First-principles data

| formula | case | theory | remark | Hf 4f7/2 BE shift from the substrate signal [eV] | Hf 4f7/2 CLS in the initial-state approximation, relative to the substrate peak [eV] | ΔBE_final(Hf 4f7/2) vs. substrate peak [eV] |
|---|---|---|---|---|---|---|
| hydroxylated (-111) face of monoclinic-phase HfO2 bearing 2.3 terminal and 2.3 bridging OH groups per square nanometer | Hf atom (in C6H17HfN3; bonded to 3 N and C, and to 2 O of the surface) of the adsorbed product of the step O-Hf(NMe2)3* + O → O-Hf(NMe2)2(NMeCH2)* + OH (earlier: Hf(NMe2)4 binds at O-H and loses NMe2 as HNMe2), coverage 0.76 per nm² | r²SCAN ΔSCF on r²SCAN+rVV10 geometries | its lab check passed, but had no case like this; the product may have lower forms; less sure for a transition metal in a compound | -0.74 | -0.70 | -0.04 |